First-principles data

Formula  Space group  Functional  Result
triclinic As2 S2 Se2 Sr1  P1  DFT-r2SCAN  mean electron mass 0.35 electron masses
half-Heusler ScNiSb  -  DFT-r2SCAN  energy of formation -1.0 eV per atom